{"compound": "free-standing Hf0.5Zr0.5O2 slab (parent phase: polar orthorhombic Pca21, orientation: (111), cation layers: 5)", "system": "polar axis: c, ordering: alternate Hf and Zr planes, cell area: 45 Å², adsorbed per face: 3 H2O/cell, positive-to-negative face transfer: 1 H⁺/cell", "method": "r2SCAN on r2SCAN+rVV10 geometries", "remark": "not checked against measurements; sensitive to the arrangement of H", "E_vac(P+ face) − E_vac(P− face) [eV]": 0.99}
{"compound": "free-standing ZrO2 slab (parent phase: polar orthorhombic Pca21, orientation: (001), cation layers: 6)", "system": "polar direction [001], 1×2 periodicity, OH⁻/H⁺ adsorbed on the positive/negative surface, 3 of each ion per 53 Å² cell", "method": "r2SCAN+rVV10", "remark": "not checked against measurements; sensitive to the arrangement of H", "E_vac(P+ face) − E_vac(P− face) [eV]": 0.51}
{"compound": "freestanding polar orthorhombic (Pmn2_1) HfO2 (011) slab with 5 cation layers", "system": "indexed on a 3.4 × 5.1 × 3.8 Å cell, 1×2 cell, with 1 × (O²⁻ added on the positive face and O²⁻ taken off on the negative face) per 87 Å² cell", "method": "PBEsol on r2SCAN+rVV10 geometries", "remark": "not checked against measurements; it may have no barrier to the lower form; only metastable", "E_vac(P+ face) − E_vac(P− face) [eV]": -0.49}